DFT results

Calculations on Ni2VSi3 [No. 115] with DFT-r2SCAN yield an average DOS within approximately ±0.4 eV of the Fermi level of 0.592 states/eV per atom and a highest phonon frequency at q = 0 for the cell used in the calculation of 389.9 cm⁻¹.
Calculations on Zr6AlGa2N3 [No. 12] with DFT-PBEsol yield a polycrystalline longitudinal sound velocity of 6.277 km s⁻¹, an isotropic aggregate VS of 3.532 km s⁻¹ and a Debye temperature from elastic constants of 465.8 K.